{"formula": "CaSc2I6", "sg": "P-1", "xc": "r2SCAN+rVV10 shifted to the HSE06 gap", "refractive index at 589 nm (at 20° from b)": 2.15, "refractive index at 589 nm (at 38° from a)": 2.24, "refractive index at 589 nm (at 54° from c)": 3.00}
{"formula": "HfVB3", "sg": "Cmcm", "xc": "DFT (r2SCAN)", "electrons per atom (filled shells, Hf 5d)": 3.1, "band centre from the Fermi level (filled shells, Hf 5d) [eV]": -4.28, "electrons per atom (filled shells, V 3d)": 3.8, "band centre from the Fermi level (filled shells, V 3d) [eV]": -2.29, "electrons per atom (filled shells, B 2p)": 2.5, "band centre from the Fermi level (filled shells, B 2p) [eV]": -4.81}
{"formula": "Sb5O6(PO4)", "sg": "P2_12_12_1", "xc": "DFT (r2SCAN)", "electrons per atom (filled shells, O 2p)": 5.0, "band centre from the valence band top (filled shells, O 2p) [eV]": -3.15}
{"formula": "Ca2MgMoO6", "sg": "C2/m", "xc": "r2SCAN with spin–orbit coupling", "valence spin splitting [meV]": 0.00, "valence spin splitting coefficient α [eV Å]": 0.00, "conduction spin splitting [meV]": 0.00, "conduction spin splitting coefficient α [eV Å]": 0.00}
{"formula": "Ag2IrO4", "sg": "C2/m", "xc": "DFT (r2SCAN)", "net moment [μB/atom]": 0.12}
{"formula": "La3In3Al", "sg": "C2/m", "xc": "DFT (r2SCAN)", "plasma frequency [eV]": 1.63, "rms Fermi velocity [×10⁵ m/s]": 2.44, "resistivity times mean free path [×10⁻¹⁶ Ω m²]": 49.7, "lowest plasma frequency [eV]": 1.40, "highest plasma frequency [eV]": 1.82, "resistivity times mean free path along best axis [×10⁻¹⁶ Ω m²]": 42.1}
{"formula": "Cs2HgBrCl3", "sg": "Immm", "xc": "r2SCAN+rVV10", "field gradient Vzz (Cs) [×10²¹ V/m²]": -2.11, "field gradient's asymmetry (Cs)": 0.21, "quadrupole coupling size (Cs) [MHz]": 0.175, "highest NQR line (Cs) [MHz]": 0.037, "field gradient Vzz (Br) [×10²¹ V/m²]": 31.7, "field gradient's asymmetry (Br)": 0.07}
{"formula": "YPd2Ag", "sg": "P4/mmm", "xc": "DFT (r2SCAN)", "reflectance (450 nm) [%]": 53, "reflectance (550 nm) [%]": 55, "reflectance (633 nm) [%]": 56, "reflectance (650 nm) [%]": 56}
{"formula": "HfTaCu2Si4", "sg": "P4mm", "xc": "DFT (r2SCAN)", "volume [Å³/atom]": 14.4}
{"formula": "Ba3AuBi3", "sg": "Imm2", "xc": "r2SCAN+rVV10", "electrons per atom (filled shells, Bi 6p)": 4.3, "band centre from the Fermi level (filled shells, Bi 6p) [eV]": -2.22}
{"formula": "nickel digermanide", "sg": "Cmce", "xc": "DFT (r2SCAN)", "remark": "metallic, and in good metals electrons carry most of the heat", "electronic thermal conductivity by Wiedemann Franz at 300 K [W/(m K)]": 43, "bulk over shear modulus": 2.46, "longitudinal sound speed [km/s]": 5.01, "transverse sound speed [km/s]": 2.57, "mean sound speed [km/s]": 2.88, "Debye temperature [K]": 349, "minimum lattice thermal conductivity [W/(m K)]": 0.94}
{"formula": "Bi3TiNbO9", "sg": "I4mm", "xc": "r2SCAN with spin–orbit coupling", "valence spin splitting [meV]": 0.00, "conduction spin splitting [meV]": 0.00, "conduction spin splitting coefficient α [eV Å]": 0.18}
{"formula": "LiTaO3", "sg": "Pnma", "xc": "DFT (r2SCAN)", "mean Bader charge (Li) [e]": 0.91, "mean Bader charge (Ta) [e]": 3.06, "mean Bader charge (O) [e]": -1.33}
{"formula": "CaZn2F6", "sg": "P-31m", "xc": "DFT (r2SCAN)", "mean Bader charge (Ca) [e]": 1.71, "mean Bader charge (Zn) [e]": 1.51, "mean Bader charge (F) [e]": -0.79}
{"formula": "LaCo4Ge4", "sg": "I4/m", "xc": "DFT (r2SCAN)", "bulk modulus [GPa]": 114}
{"formula": "RaPtPoO6", "sg": "P312", "xc": "r2SCAN shifted to the HSE06 gap", "refractive index at long wavelengths": 2.24, "electronic permittivity": 5.03, "refractive index at 589 nm": 2.48, "birefringence at long wavelengths": 0.302, "birefringence at 589 nm": 0.522, "onset of direct absorption at 1 per μm [eV]": 2.67}
{"formula": "La2MgNi4Sn3", "sg": "P-4m2", "xc": "DFT (r2SCAN)", "resistivity times mean free path along worst axis [×10⁻¹⁶ Ω m²]": 30.1}
{"formula": "Ca2NiRhSb2", "sg": "Ibam", "case": "121Sb Mössbauer spectrum", "xc": "DFT (r2SCAN)", "isomer shift against InSb (Sb) [mm/s]": 1.84, "quadrupole coupling (Sb) [mm/s]": 1.93, "field gradient Vzz (Sb) [×10²¹ V/m²]": -4.41, "field gradient's asymmetry (Sb)": 0.38}
{"formula": "Y2Fe2RhIr2B4", "sg": "Fmmm", "xc": "DFT (r2SCAN)", "unscreened plasma energy of free electrons [eV]": 3.16, "least unscreened plasma energy over polarisations [eV]": 2.95, "lowest plasmon [eV]": 17.97, "sunlight absorbed by an opaque piece [%]": 48, "daylight through a 10 nm film [%]": 27, "width of hyperbolic range [eV]": 0.00}
{"formula": "NaTl2IrF6", "sg": "Fm-3m", "xc": "hybrid DFT (HSE06)", "theoretical band gap [eV]": 3.65}
{"formula": "Ag3Zn2Al3", "sg": "P-1", "xc": "DFT (r2SCAN)", "elastic constant (C11) [GPa]": 178, "elastic constant (C12) [GPa]": 79.7, "elastic constant (C13) [GPa]": 54.9, "elastic constant (C22) [GPa]": 126, "elastic constant (C23) [GPa]": 91.2, "elastic constant (C33) [GPa]": 119}
{"formula": "NiIrSn2", "sg": "P-3m1", "xc": "DFT (r2SCAN)", "plasma frequency [eV]": 6.65, "rms Fermi velocity [×10⁵ m/s]": 8.58, "resistivity times mean free path [×10⁻¹⁶ Ω m²]": 9.73, "lowest plasma frequency [eV]": 5.09, "highest plasma frequency [eV]": 7.31, "resistivity times mean free path along best axis [×10⁻¹⁶ Ω m²]": 8.19}
{"formula": "Cu2AgAu2Al2", "sg": "C2/m", "xc": "DFT (r2SCAN)", "electrons per atom (filled shells, Cu 3d)": 9.7, "band centre from the Fermi level (filled shells, Cu 3d) [eV]": -3.60, "electrons per atom (filled shells, Ag 4d)": 9.8, "band centre from the Fermi level (filled shells, Ag 4d) [eV]": -5.33, "electrons per atom (filled shells, Au 5d)": 9.7, "band centre from the Fermi level (filled shells, Au 5d) [eV]": -5.21}
{"formula": "Ti2VIr", "sg": "P4/mmm", "xc": "DFT (r2SCAN)", "volume [Å³/atom]": 15.0}
{"formula": "Sr4Y2Cu4Fe2O15", "sg": "Fmmm", "xc": "r2SCAN+U", "mean Bader charge (Sr) [e]": 1.63, "mean Bader charge (Y) [e]": 2.24, "mean Bader charge (Cu) [e]": 1.13, "mean Bader charge (Fe) [e]": 1.84, "mean Bader charge (O) [e]": -1.28}
{"formula": "Yb2CdSe4", "sg": "Fd-3m", "xc": "r2SCAN+rVV10", "electrons per atom (filled shells, Yb 5d)": 1.9, "electrons per atom (filled shells, Yb 4f)": 13.3, "band centre from the Fermi level (filled shells, Yb 4f) [eV]": -1.41, "electrons per atom (filled shells, Cd 4d)": 10, "band centre from the Fermi level (filled shells, Cd 4d) [eV]": -7.86, "electrons per atom (filled shells, Se 4p)": 4.7}
{"formula": "C6H34B20N2O2", "sg": "P-1", "xc": "r2SCAN+rVV10 shifted to the HSE06 gap", "refractive index at long wavelengths": 1.79, "electronic permittivity": 3.20, "refractive index at 589 nm": 1.83, "birefringence at long wavelengths": 0.189, "birefringence at 589 nm": 0.225, "Abbe number": 26}
{"formula": "HfAu4Zn5", "sg": "P4/mmm", "xc": "DFT (r2SCAN)", "colour CIELAB (L*)": 84, "colour CIELAB (a*)": 2, "colour CIELAB (b*)": 6, "colour CIELAB (C*)": 6}
{"formula": "Fe3Ga", "sg": "Pm-3n", "xc": "DFT (r2SCAN)", "mean Bader charge (Fe) [e]": 0.07, "mean Bader charge (Ga) [e]": -0.20}
{"formula": "Cs2NaGdAt6", "sg": "Fm-3m", "xc": "r2SCAN+rVV10", "electrons per atom (filled shells, At 6p)": 5.5, "band centre from the valence band top (filled shells, At 6p) [eV]": -1.28}
{"formula": "WMoTeSe3", "sg": "P3m1", "xc": "r2SCAN+rVV10", "elastic constant (C11) [GPa]": 180, "elastic constant (C12) [GPa]": 40.2, "elastic constant (C13) [GPa]": 11.3, "elastic constant (C33) [GPa]": 47.8, "elastic constant (C44) [GPa]": 16.5, "elastic constant (C14) [GPa]": 0.0}
{"formula": "strontium hydride iodide", "sg": "P4/nmm", "xc": "GW (G0W0@r2SCAN)", "theoretical least direct gap [eV]": 5.41, "quasiparticle weight at valence top": 0.80, "quasiparticle weight at conduction bottom": 0.83, "theoretical band gap with spin-orbit coupling [eV]": 5.09, "theoretical least direct gap with spin-orbit coupling [eV]": 5.27}